PBEsol predicts that the polar Pca2₁ phase of HfO2 with 6.25 cat.% Sr and compensating vacancies on 3.12% of O sites ((111) film, 0% biaxial strain, one Hf30Sr2O62 SQS, lowest-barrier unconstrained switching path found, 32 f.u.) (remark: not checked against measurements) has an energy barrier for polarization reversal of 26.3 meV per formula unit. HISS predicts that the Ga vacancy adjacent to Mg incorporated on the Ga sublattice in monoclinic gallia (on Ga bonded to 4 O at 1.84 Å on average and Ga bonded to 4 O at 1.84 Å on average, magnetization 2 μB per cell at charge +2 and 1 μB per cell at charge +1) (remark: the same atoms are lower as another defect) has a mass-weighted lattice relaxation ΔQ between the +2 and +1 charge states of 2.73 amu^½ Å and a largest atomic displacement between the +2 and +1 charge states of 0.14 angstrom. DD-r2SCAN predicts that Cd incorporated on the Ga sublattice adjacent to As incorporated on the N sublattice in wurtzite gallium(III) nitride (ground-state configuration in each charge state) (remark: its two charges lie on unlike sites or axes; not checked against measurements) has a (+/0) donor level above the valence band of 0.60 eV, a dε(+1/0)/dP, referenced to the VBM of 1 meV/GPa and a rate of change with pressure of EC − ET for the (+1/0) level of 36 meV/GPa. r2SCAN+rVV10 predicts that one adsorbed P atom on an Cu(110) substrate has a shortest distance to an Cu atom at the most stable adsorption site of 2.30 angstrom, an adsorption height at the most stable site, measured from the clean surface's topmost atom of 1.00 angstrom, a Bader charge at the most stable site of -0.52 e and a magnitude of the Hirshfeld atomic spin population N↑ − N↓ of the adatom at the minimum-energy site of 0.00 Bohr magnetons.